Calculated properties

[r2SCAN] Na2SO4-V: largest Na–ligand distance in the first coordination shell = 2.487 Å
[PBEsol] NaMnO2 (P-1), -1.2% isotropic strain within the (001) plane: largest Na–ligand distance in the first coordination shell = 2.396 Å, relative change in the (001) interplanar spacing = 0.689 %
[PBE] NaLaHf2O6 (Amm2): largest Na–ligand distance in the first coordination shell = 2.507 Å
[PBE] Na5LiS6 (Amm2): largest Na–ligand distance in the first coordination shell = 2.976 Å